Within DFT (r2SCAN), B hopping between interstitial positions in Si (path: the lowest for long-range travel, charge +1) is found to have an activation barrier for hopping of 0.74 eV.